Calculations on tetragonal MgBeGe₂P₄ [I-4, no. 82] (constrained to the MgBeSi₂P₄ lattice) with HSE yield a calculated bandgap energy of 1.86 eV.